Computed values

orthorhombic In1 S1 Te1 [Cmcm], (010) surface plane, 13.8 Å film
functional: PBEsol
density of states within about 0.2 eV of the Fermi energy: 0.723 states/eV per atom

As1 Ni1 Sc2, (010) slab, about 9 Å thick (on the ordered crystal's own axes), with Au for the outermost Ni
functional: PBEsol
work function: 4.10 eV

AlSnO3 [P-31m], (10-11) surface, 10.8 Å film
functional: r²SCAN+D3(BJ)-ATM
E_vac − E_VBM: 6.90 eV

rhombohedral Br1 H1 N2 Sr4 [R-3m]
functional: LDA
calculated widest band gap in the vicinity of the Fermi level: 1.880 eV
calculated energy of the lowest unoccupied state relative to the highest occupied state: 1.880 eV

orthorhombic As1 Ga1 In1 Sb1 [P222_1], (110) surface plane, 17.3 Å film
functional: r²SCAN
mean nearest-neighbour distance: 2.571 angstrom
slab thickness between the outermost nuclei: 16.07 angstrom
shortest interatomic distance: 2.450 angstrom

triclinic Hf1 N4 Nb2 Zr1 [P-1], point defect S_N (next to 1 Hf, 3 Nb and 2 Zr), 1 in 16
functional: OFR2
density of states within about 0.4 eV of the Fermi energy: 0.269 states/eV per atom

orthorhombic lithium manganese(II) phosphate (LiMnPO4) [Cmcm]
functional: r²SCAN+rVV10
remark: not the ground state
calculated widest band gap in the vicinity of the Fermi level: 2.385 eV
calculated energy of the lowest unoccupied state relative to the highest occupied state: 2.385 eV

In2Al4P5As [P3m1]
functional: LDA
c13: 42.78 GPa
c33: 163.4 GPa
c44: 32.36 GPa
ν_VRH: 0.287
Vickers hardness (empirical model): 6.020 GPa

YAgOSe [R-3m], (11-20) surface, 7.9 Å film
functional: HISS
calculated energy band gap: 2.37 eV

cubic Ru2 W1 Zn1 [Fm-3m], (110) surface plane, 8.6 Å film
functional: HSE06
work function: 4.84 eV

monoclinic La4 Sb1 Se2 Sn1 [P2/m]
functional: PBEsol
remark: doubtful
density of states within about 0.4 eV of the Fermi energy: 0.396 states/eV per atom

VCdI4 [C2/m]
functional: r²SCAN+D3(BJ)
volume: 34.3 Å³/atom

Mn1 Sb1 Te1, neutral point defect V_Mn in a sheet, 36-atom cell
functional: HSE03
total magnetization of the cell: 34.82 μB
highest spin magnetic moment among all atomic sites: 3.726 μB

tetragonal Co2 Ga1 Y2 [P4/mbm]
functional: r²SCAN
length of lattice vector a: 7.046 angstrom
unit-cell parameter c: 3.844 angstrom

hexagonal aluminium diboride (AlB2) [P6/mmm]
functional: vdW-DF2
density of states within about 0.4 eV of the Fermi energy: 0.125 states/eV per atom

cubic Au1 Zn2 Zr1 [F-43m], (110) surface plane, 11.4 Å film
functional: HSE06
calculated energy band gap: 0.00 eV

rhombohedral B6 Nb2 W1 [R-3m]
functional: PBEsol+DMFT
calculated energy band gap: 0.00 eV

RhSn2 [I4/mcm], (101) surface, 4.2 Å film
functional: HSE06
remark: doubtful: it includes the strain energy of another functional's geometry
specific surface energy: 0.92 J/m^2

monoclinic Ag4 Al8 Y1 [C2/m]
functional: v2-sregTM
density of states within about 0.4 eV of the Fermi energy: 0.300 states/eV per atom

Ag3AsS4 [Pmn21], (100) surface, 11.6 Å film
functional: MS0
electron affinity χ: 4.28 eV

post-perovskite magnesium metagermanate [Cmcm], point defect In_Ge, 25% In
functional: HSE12s
total magnetization of the cell: 1 μB
highest spin magnetic moment among all atomic sites: 0.270 μB

trigonal Ge1 S2 Se4 Sn2 [P3m1], neutral point defect F_i, 36-atom cell
functional: HSE06+D3(BJ)
calculated widest band gap in the vicinity of the Fermi level: 0.239 eV
calculated energy of the lowest unoccupied state relative to the highest occupied state: 0.000 eV

trigonal Li1 Se2 Zr1 [P-3m1], (11-20) surface plane, 11.0 Å film
functional: HSE06
remark: doubtful: it includes the strain energy of another functional's geometry
specific surface energy: 0.64 J/m^2

Zr3TiS4Se4, sheet
functional: rev-vdW-DF2
remark: doubtful
E_vac − E_VBM: 5.74 eV